First-principles data

Crystal	Symmetry	System	Method	Result
V2PdS2Se4	C2/m, #12	-	rVV10	bulk modulus 44 GPa
IrPdCuGa	F-43m	Li substituting for Ga, 1 in 8	HSE	density of states within about 0.4 eV of the Fermi level 0.348 states/eV per atom